Computed values

Compound; Symmetry; Case; lab value; Method; E_b^exc of the direct-exciton ground state [eV]; Lowest bright exciton energy [eV]; BSE refractive index at 589 nm
AlZnScO4; R3m; uniaxially strained by -1.2% along [0001]; -; HSE06+BSE; 0.483; 4.650; 2.001
scheelite-type MoPbO4; -; -; refractive index = 2.386 (at 633 nm); G0W0+BSE; 0.431; 4.120; 2.372
Zn2RbBO3Cl2; R32; external pressure of 1.5 GPa; -; HSE06+BSE; 1.040; 5.031; 1.691
Ta2BaAs2O11; R-3m; +2.4% (11-20) biaxial strain; -; G0W0+BSE; 0.645; 4.541; 1.925
w-BN; P63mc; -; "BN (hexagonal, P63/mmc): exciton binding energy = 130 meV, or 0.13 eV; BN (phase not stated): refractive index = 2.117 (at 589 nm, cation coordination 4, mean if anisotropic)"; HSE06+BSE; 0.585; 9.454; 2.194
CaClI; C2/m; -; -; G0W0+BSE; 1.035; 5.901; 1.845
CsCN; Pmmn; -; -; HSE06+BSE; 3.034; 3.753; 1.582
calcite CaCO3; R-3c; +1.5% (10-10) biaxial strain; unstrained CaCO3 (R-3c): refractive index = 1.59 (powder, mean index); G0W0+BSE; 3.098; 7.222; 1.641